Q: What does r2SCAN+rVV10 give for rhombohedral bismuth iodide (remark: without LO-TO splitting)?
A: The highest-frequency Γ mode without LO–TO splitting is 138 1/cm.

Task: estimate the r2SCAN result for β-scandium oxyhydroxide (remark: without LO-TO splitting).
Answer: highest-frequency Γ mode without LO–TO splitting 3129 1/cm

Q: What does r2SCAN+D4 give for HgNbO3 (mercury niobium oxide) (P-31m, No. 162) (remark: without LO-TO splitting)?
A: The highest-frequency Γ mode without LO–TO splitting is 734 1/cm.

Q: What does HSE06 give for AsPO4 (P21, No. 4) (remark: without LO-TO splitting)?
A: The highest-frequency Γ mode without LO–TO splitting is 1179 1/cm.

Task: estimate the r2SCAN result for double perovskite Ca2ScSbO6 (remark: without LO-TO splitting).
Answer: highest-frequency Γ mode without LO–TO splitting 750 1/cm

Experimentally, ZrS3 (P21/m) has a highest zone-centre phonon of 530 cm⁻¹ (ZrSe3 type, Ag mode, S-S pair stretch, Raman).
Q: What does r2SCAN give for zirconium trisulfide (ZrS3) (P21/m, No. 11) (remark: without LO-TO splitting)?
A: The highest-frequency Γ mode without LO–TO splitting is 541 1/cm.

Q: What does r2SCAN+rVV10 give for rubidium tetrafluoroaluminate (RbAlF4) (P4/mmm, No. 123) (remark: without LO-TO splitting)?
A: The highest-frequency Γ mode without LO–TO splitting is 681 1/cm.

Q: What does r2SCAN+rVV10 give for tetragonal thallium monoselenide (remark: without LO-TO splitting)?
A: The highest-frequency Γ mode without LO–TO splitting is 197 1/cm.